Simulation summary

Al$_{3}$VO$_{6}$ (space group No. 146), (01$\bar{1}$5) surface plane / r2SCAN (remark: may be polar) / specific surface energy 1.97 J m-2
LiRu16Zn2Al (space group C2/m) / r2SCAN / compression modulus 241 GPa
Hg$_{5}$In$_{2}$S$_{8}$ (space group No. 119) / r2SCAN+rVV10 / E$_{b}$ (hydrogenic donor) 4.7 meV / a$_{B}$* of a hydrogen-like donor 82.1 angstrom / static permittivity ε$_{s}$ in the screened Coulomb potential of a point charge 18.7
Be$_{2}$GeSi$_{7}$O$_{18}$ (space group No. 1) / HSEsol / average volume per atom 11.9 Å³/atom
NiBe3 (space group Pm-3m) / r2SCAN / average volume per atom 8.4 Å³/atom
KGa$_{2}$AsS$_{2}$ (space group No. 115) / r2SCAN+rVV10 / shear modulus 27 GPa / modulus of elasticity in tension 68 GPa
ScAl$_{2}$BO$_{6}$ (space group No. 62), (111) surface plane / r2SCAN / specific surface energy 1.69 J m-2
Ag2InBSe4 (space group I-4) / G0W0 with spin-orbit coupling / theoretical bandgap energy 1.55 eV
Hf3GeO8 (space group I-42m), (001) surface / r2SCAN / r2SCAN E$_{ads}$(H$_{2}$, molecular) -0.11 eV
K3Bi2(AsO4)3 (space group C2/c), (110) surface / r2SCAN (remark: perhaps lowered by a distortion) / specific surface energy 0.61 J m-2
CsLi2Zn10Al3 (space group P-62m), compare: mixture / BEEF-vdW against the same mixture relaxed again (remark: relaxed again to a volume 9% larger than its try's) / BEEF-vdW energy relative to the mixture of competing phases 5 meV atom⁻¹
Ca$_{2}$Au$_{2}$O$_{7}$ (space group No. 227) / r2SCAN / calculated density 7.11 g cm⁻³ / E$_{coh}$ 4.03 eV/atom